First-principles data

ordered Zr0.5Ti0.5O2 (I41/amd), +1% biaxial strain in the (100) plane | rigid-ion Morse (force field) | energy relative to the unstrained cell 1.670 meV/atom | mean in-plane stress, positive in tension 1.833 GPa
Ba2TiRuO6 (P4/mmm), -2% biaxial strain in the (001) plane | PET-OMat-S (machine-learned potential) | volume 12.8 Å³ per atom
Sn2GeSiO8 (Cmmm), -1.2% uniaxial strain along [001] | GGA-PBEsol | volume 10.3 Å³ per atom
cubic barium titanate (Pm-3m) | r²SCAN | bulk modulus 180 GPa [measured: bulk modulus 200 GPa (cubic perovskite)]
ordered Ga0.5Al0.5N (Cm) | GW (G0W0 from PBE) | theoretical band gap 3.98 eV
BrCl2Rb3 (P-3m1) | GGA-PBE | elastic constant C13 12.91 GPa | elastic constant C33 18.34 GPa | elastic constant C44 12.33 GPa | Poisson's ratio (Hill average) 0.295 | longitudinal speed of sound in a polycrystal 2.747 km/s | transverse speed of sound in a polycrystal 1.480 km/s
O6PbSrZr2 (Cmmm), on the lattice of BaSrZr2O6 | PBE0@PBE | theoretical smallest direct gap 5.102 eV
ordered Mg0.2Zn0.8O (I-4) | MACE-MPA-0 (machine-learned potential) | volume 12.4 Å³ per atom
MoTi (Cmmm) | WC | formation energy -0.10 eV per atom
BeCo2O3 (Imm2) | MACE-MPA-0 (machine-learned potential) (remark: not the ground state) | shear modulus (Hill average) 38.78 GPa | Young's modulus (Hill average) 105.5 GPa
In2Ni8Se (P4/mmm) | AM05 | density of states within about 0.4 eV of the Fermi level 0.663 states/eV per atom
CdS2SeZn2 (I-4m2), +2% uniaxial strain along [100] | optB88-vdW | energy relative to the unstrained cell 1.863 meV/atom | uniaxial stress, positive in tension 1.258 GPa